Simulation summary

Formula & Symmetry & Case & observed & Method & Result \\
\hline
AlAsF$_{6}$ & R$\bar{3}$, no. 148 & - & - & r2SCAN+rVV10 & volume 11.8 Å³/atom \\
NiMo$_{2}$O$_{6}$ (nickel molybdenum oxide) & P4$_{2}$/mnm, no. 136 & double counting: following, bands: r2scan, kelvin: 600 & - & r2SCAN+DMFT at 600 K, paramagnetic & paramagnet's largest lasting local moment along one axis by DMFT 1.82 μB; largest instantaneous local moment along one axis by DMFT 1.88 μB \\
MgScZrN$_{3}$ (magnesium scandium zirconium nitride) & R3m, no. 160 & - & - & AFQMC on cohesion (with the RPA's size correction) & cohesive energy by AFQMC 6.07 eV per atom; share of the cohesive energy that comes from correlation 39 % \\
Cu$_{15}$O$_{12}$(AsO$_{4}$)$_{2}$ & P$\bar{1}$, no. 2 & - & - & DFT-r2SCAN & volume 10.7 Å³/atom \\
AgRuPO5 & I4/mmm & - & - & r2SCAN+rVV10 & theoretical least direct gap 1.67 eV \\
pyrochlore Ca$_{2}$Ru$_{2}$O$_{7}$ & - & - & - & DFT-r2SCAN & volume 12.1 Å³/atom \\
FeSi$_{3}$P$_{5}$ & P1, no. 1 & - & - & r2SCAN+rVV10 & density 3.46 g/cm³; energy above competing phases 49 meV/atom; cohesive energy 4.36 eV/atom \\
TiRuO$_{4}$ (titanium ruthenium oxide) & Cmmm, no. 65 & - & - & DFT-r2SCAN & volume 10.6 Å³/atom \\
Bi$_{2}$Sn$_{2}$O$_{5}$ (bismuth tin oxide) & P$\bar{4}$m2, no. 115 & - & - & r2SCAN+rVV10 & volume 17.2 Å³/atom \\
MnFeGe$_{2}$ (manganese iron germanide) & P4/mmm, no. 123 & - & - & DFT-r2SCAN & net magnetic moment 0.00 μB/atom \\
CuAu$_{3}$Te$_{4}$ (copper gold telluride) & C2/m, no. 12 & - & - & r2SCAN+rVV10 & formation energy 0.09 eV/atom \\
Ge$_{2}$TaSe$_{4}$ & P3m1, no. 156 & - & - & r2SCAN+rVV10 & volume 22.5 Å³/atom \\
NiFe2O4 & Ima2 & - & NiFe2O4 (spinel, Fd-3m): saturation moment per atom = 0.343 μB & r2SCAN+U & net magnetic moment 1.14 μB/atom \\
Na$_{2}$CuCoF$_{7}$ (sodium copper cobalt fluoride) & C2/c, no. 15 & transition: Néel & - & HSE06 fit to orders & mean-field Néel temperature by the fit to orders in HSE06 116 K; Curie-Weiss temperature by the fit to orders in HSE06 -27 K; magnon bandwidth by the fit to orders in HSE06 71 meV; magnon speed by the fit to orders in HSE06 5.1 km/s \\
InGa7As8 & F-43m & (311) surface & - & DFT-r2SCAN & surface energy 0.84 J/m2 \\
Mg$_{2}$MnVO$_{4}$ (magnesium manganese vanadium oxide) & R$\bar{3}$m, no. 166 & - & - & r2SCAN+U & largest atomic moment 4.24 μB; magnetisation 0.00 T; lead of parallel spins over the best other order -134 meV per magnetic atom \\